crystal & case & functional & smallest bond length r(N–Ga) at the defect centre (64-site cell, one-point Brillouin-zone sampling) [Å] & O–Ga separation averaged over 3 neighbours of the defect's oxygen atom (64-site supercell, single-k-point sampling) [Å] & total spin moment m$_{spin}$ [μ_B] \\
\hline
GaP (gallium phosphide) & N$_{P}$–O$_{P}$ center, charge +1, Cs symmetry & DFT-r2SCAN & 1.960 & 2.016 & 0 \\